First-principles data

Crystal	Symmetry	Case	Method	Remark	Result
Hf3ZrO8	P1	Al on Hf's site, site 1a at 0 0 0	r2SCAN with HSE06 band edges	further charges may be stable	emission FWHM at 300 K for electron capture in charge state 0 0.72 eV
beta-GaS	-	F_S center	r2SCAN+rVV10 with HSE06 band edges	-	300 K emission peak width (FWHM) for capture of a VBM hole by the 0 charge state 0.43 eV
Li4GeO4	Cmcm, no. 63	Vac_O center, Wyckoff position 8f (0, 0.2, 0.51)	r2SCAN with HSE06 band edges	further charges may be stable	emission FWHM at 300 K for electron capture in charge state +1 0.75 eV
rhombohedral YOF	R-3m	Y vacancy	r2SCAN with HSE06 band edges	-	emission FWHM at 300 K for electron capture in charge state -2 0.69 eV
Ba2MgMoO6	Fm-3m	interstitial H	r2SCAN with HSE06 band edges	further charges may be stable	300 K emission peak width (FWHM) for capture of a VBM hole by the 0 charge state 0.63 eV
stannite CuZn2InSe4	-	F_Se center	r2SCAN with HSE06 band edges	-	300 K emission peak width (FWHM) for capture of a VBM hole by the -1 charge state 0.36 eV
4H-SiC	-	O_C center, 2b site (1/3, 2/3, 0.44)	r2SCAN with HSE06 band edges	further charges may be stable	300 K emission peak width (FWHM) for capture of a VBM hole by the +1 charge state 0.47 eV
Zn2As2O7	C2/c, no. 15	Si_As center, Wyckoff position 8f (0.24, 0.02, 0.54)	r2SCAN with HSE06 band edges	further charges may be stable	emission FWHM at 300 K for electron capture in charge state 0 0.73 eV